First-principles data

oxygen-vacancy–sulfur complex near the interface of o-Hf<sub>0.5</sub>Zr<sub>0.5</sub>O<sub>2</sub>(100) grown on a-SiO<sub>2</sub>, in o-Hf<sub>0.5</sub>Zr<sub>0.5</sub>O<sub>2</sub>, 0.3 Å away from interface 1 by HSE06 (remark: one site in one model; the passivant doesn't stay bonded at the defect; the defect moves or rebonds away from this site; includes a wider rearrangement of the stack; its depth differs with its charge; this method missed its lab check) -> position of the +5/+4 level above the valence-band top of orthorhombic Hf<sub>0.5</sub>Zr<sub>0.5</sub>O<sub>2</sub> 1.74 eV
interstitial O near the interface of orthorhombic Hf0.5Zr0.5O2(100) on amorphous Al2O3, 4.1 Å into the amorphous Al2O3 from interface 1, bonded to 3 Al at charge 0, bonded to 3 Al at charge -2 by HSE06 (remark: one site in one model; a metastable level; the defect moves or rebonds away from this site; its depth differs with its charge; this method missed its lab check) -> position of the 0/-1 level above the valence-band top of orthorhombic Hf<sub>0.5</sub>Zr<sub>0.5</sub>O<sub>2</sub> 2.81 eV, (0/-1) thermodynamic charge transition level referenced to the conduction-band minimum of orthorhombic Hf<sub>0.5</sub>Zr<sub>0.5</sub>O<sub>2</sub>, positive downward 2.75 eV, Fermi level above the amorphous Al<sub>2</sub>O<sub>3</sub> VBM at which charge states 0 and -1 have equal formation energy 2.33 eV, CTL (0/-1) depth below the a-Al<sub>2</sub>O<sub>3</sub> CBM 3.11 eV